First-principles data

Q: What does r²SCAN give for Sr3K2Si8(111) surface [P-43m, no. 215]?
A: The γ_surf is 0.4 J/m2.

Q: What does r²SCAN give for Rh2CuSe4(100) surface [Fd-3m, no. 227] (differently terminated)?
A: The γ_surf is 0.8 J/m2.

Task: estimate the r²SCAN result for half-Heusler titanium nickel stannide(331) surface (ISPIN = 1) (remark: may be polar).
Answer: γ_surf 2.1 J/m2

Q: What does r²SCAN give for the (101) surface of Rb2W2O3(O2)4·3H2O [P-1]?
A: The γ_surf is 0.2 J/m2.

Task: estimate the r²SCAN result for MnKP(10-10) surface [P6_3/mmc, no. 194] (remark: perhaps lowered by a distortion).
Answer: γ_surf 0.5 J/m2

Q: What does r²SCAN give for Ga2Ni3As(10-10) surface [P-6m2, no. 187] (ISPIN = 1)?
A: The γ_surf is 1.5 J/m2.

Task: estimate the r²SCAN result for NiFe3Y6(20-1) surface [Cm, no. 8].
Answer: γ_surf 0.9 J/m2

Q: What does r2SCAN+rVV10 give for the (001) surface of Y2MgSe4 [C2/m]?
A: The γ_surf is 0.5 J/m2.

Q: What does r²SCAN give for Pt4PdMn5(111) surface [P4/m, no. 83]?
A: The γ_surf is 2.0 J/m2.

Q: What does r²SCAN give for Fe5B3(102) surface [I4/mcm, no. 140]?
A: The γ_surf is 2.6 J/m2.

Task: estimate the r²SCAN result for Al8Mn4Th(001) surface [I4/mmm, no. 139].
Answer: γ_surf 1.7 J/m2

Q: What does r²SCAN give for the (10-11) facet of potassium monoferrite (KFeO2) [R3, no. 146]?
A: The γ_surf is 0.6 J/m2.